We ran r²SCAN+rVV10 on Zr3TaS8 (space group R-3m) and found that its Drude plasma frequency is 2.46 eV, its root-mean-square Fermi velocity is 3.95 ×10⁵ m/s, its electrical resistivity times electron MFP is 33.7 ×10⁻¹⁶ Ω m², its smallest principal plasma frequency is 1.53 eV, its highest plasma frequency ω_p in any direction is 2.81 eV and its resistivity–mean free path product along the best axis is 26.7 ×10⁻¹⁶ Ω m².